Computed values

transition-state theory on r2SCAN+rVV10 gives H2 adsorbed on TiN(111), with a full layer of O in the places of the next N, and H on one O in three, carrying the product of O-H* + Mo(MeCp)(CO)2(NO) → O-Mo(CO)2(NO)* + MeCpH (0.93 nm² cell) (remark: not checked against measurements) an Arrhenius E<sub>des</sub> for intact molecular desorption at 250 °C of 0.01 eV, a log₁₀ of the Arrhenius prefactor for desorption of the intact molecule, in s⁻¹, at 250 °C of 12.9, a log10 of the molecular desorption rate constant in s⁻¹ at 150 °C of 12.7, a log10 of the molecular desorption rate constant in s⁻¹ at 250 °C of 12.8, a log10 of the molecular desorption rate constant in s⁻¹ at 350 °C of 12.8 and a log10 of the molecular desorption rate constant in s⁻¹ at 450 °C of 12.8. transition-state theory on rev-vdW-DF2//r2SCAN+rVV10 gives bis(ethylcyclopentadienyl)ruthenium adsorbed on a full inhibitor layer of aniline (bound by aniline → C6H6N* + H*; 2.7 per nm²) on unpassivated a-Al<sub>2</sub>O<sub>3</sub> slab without adsorbates (supercell area of 1.11 nm²) (remark: not checked against measurements; one patch of a glass that a learned potential made; with estimated vibrations) an Arrhenius E<sub>des</sub> for intact molecular desorption at 250 °C of 1.07 eV, a log10 of the molecular desorption rate constant in s⁻¹ at 150 °C of 5.5, a log10 of the molecular desorption rate constant in s⁻¹ at 250 °C of 8.0 and a log10 of the molecular desorption rate constant in s⁻¹ at 350 °C of 9.6. transition-state theory on rev-vdW-DF2//r2SCAN+rVV10 gives dicarbonyl(cyclopentadienyl)(ethyl)ruthenium adsorbed on a full inhibitor layer of bis(dimethylamino)dimethylsilane (bound by SiMe2(NMe2)2 + H* → SiC4H12N* + C2H7N; 2.1 per nm²), less one molecule per cell, on amorphous SiO<sub>2</sub> with 4.1×10¹⁴ OH/cm² (supercell area of 1.45 nm²) (remark: not checked against measurements; one patch of a glass that a learned potential made; the reference layer relaxed to a lower form; the slab has a lower form; with estimated vibrations) an Arrhenius E<sub>des</sub> for intact molecular desorption at 250 °C of 0.60 eV, a log10 of the molecular desorption rate constant in s⁻¹ at 150 °C of 10.7, a log10 of the molecular desorption rate constant in s⁻¹ at 250 °C of 12.1 and a log10 of the molecular desorption rate constant in s⁻¹ at 350 °C of 13.0. transition-state theory on optB88-vdW//r2SCAN+rVV10 predicts that HfCl4 adsorbed on a full inhibitor layer of pivalic acid (bound by tBuCOOH + OH* → C5H9O2* + H2O; 3.3 per nm²), less one molecule per cell, on amorphous HfO2 with 6.7 OH per nm² (1.19 nm² cell) (remark: not checked against measurements; one patch of a glass that a learned potential made; with estimated vibrations) has an Arrhenius E<sub>des</sub> for intact molecular desorption at 250 °C of 1.94 eV, a log10 of the molecular desorption rate constant in s⁻¹ at 150 °C of -4.9, a log10 of the molecular desorption rate constant in s⁻¹ at 250 °C of -0.5 and a log10 of the molecular desorption rate constant in s⁻¹ at 350 °C of 2.5. transition-state theory on optB88-vdW//r2SCAN+rVV10 predicts that triisobutylaluminium adsorbed on a full inhibitor layer of (dimethylamino)trimethylsilane (bound by SiMe3(NMe2) → SiC5H14N* + ½ H2; 2.0 per nm²) on bare W(110) (1.48 nm² cell) (remark: not checked against measurements; with estimated vibrations) has an Arrhenius E<sub>des</sub> for intact molecular desorption at 250 °C of 0.94 eV, a log10 of the molecular desorption rate constant in s⁻¹ at 150 °C of 8.2, a log10 of the molecular desorption rate constant in s⁻¹ at 250 °C of 10.4 and a log10 of the molecular desorption rate constant in s⁻¹ at 350 °C of 11.8. transition-state theory on HSE06-D3(BJ)//r2SCAN+rVV10 predicts that tricarbonyl(trimethylenemethane)ruthenium adsorbed on Si(100)-(2×1) surface with one OH and one H per dimer and all OH groups aligned on one side of the row (supercell area of 1.18 nm²) (remark: not checked against measurements) has an Arrhenius E<sub>des</sub> for intact molecular desorption at 250 °C of 0.51 eV, a log10 of the molecular desorption rate constant in s⁻¹ at 150 °C of 11.3 and a log10 of the molecular desorption rate constant in s⁻¹ at 250 °C of 12.4. transition-state theory on optB88-vdW//r2SCAN+rVV10 gives bis(ethylcyclopentadienyl)ruthenium adsorbed on a full inhibitor layer of (tert-butyl)(dimethylamino)dimethylsilane (bound by SiMe2(tBu)(NMe2) → SiC8H20N* + ½ H2; 1.9 per nm²), less one molecule per cell, on bare Ru(0001) (1.57 nm² cell) (remark: not checked against measurements; the inhibitors move aside, over an unknown barrier; with estimated vibrations) an Arrhenius E<sub>des</sub> for intact molecular desorption at 250 °C of 1.78 eV, a log10 of the molecular desorption rate constant in s⁻¹ at 150 °C of -2.7, a log10 of the molecular desorption rate constant in s⁻¹ at 250 °C of 1.4 and a log10 of the molecular desorption rate constant in s⁻¹ at 350 °C of 4.1. transition-state theory on optB88-vdW//r2SCAN+rVV10 gives triisobutylaluminium adsorbed on a full inhibitor layer of aniline (bound by aniline → C6H6N* + ½ H2; 2.6 per nm²) on clean Mo(110) (supercell area of 1.54 nm²) (remark: not checked against measurements; with estimated vibrations) an Arrhenius E<sub>des</sub> for intact molecular desorption at 250 °C of 1.21 eV, a log10 of the molecular desorption rate constant in s⁻¹ at 150 °C of 5.0, a log10 of the molecular desorption rate constant in s⁻¹ at 250 °C of 7.8 and a log10 of the molecular desorption rate constant in s⁻¹ at 350 °C of 9.7. transition-state theory on HSE06-D3(BJ)//r2SCAN+rVV10 gives MoO2Cl2 adsorbed on a full inhibitor layer of bis(dimethylamino)dimethylsilane (bound by SiMe2(NMe2)2 + H* → SiC4H12N* + C2H7N; 2.0 per nm²), less one molecule per cell, on amorphous MoO<sub>3</sub>, OH coverage 4.1 nm⁻² (native MoOx model) (supercell area of 1.46 nm²) (remark: not checked against measurements; one patch of a glass that a learned potential made; with estimated vibrations) an Arrhenius E<sub>des</sub> for intact molecular desorption at 400 °C of 0.69 eV, a log10 of the molecular desorption rate constant in s⁻¹ at 250 °C of 9.8, a log10 of the molecular desorption rate constant in s⁻¹ at 400 °C of 11.3 and a log10 of the molecular desorption rate constant in s⁻¹ at 550 °C of 12.2.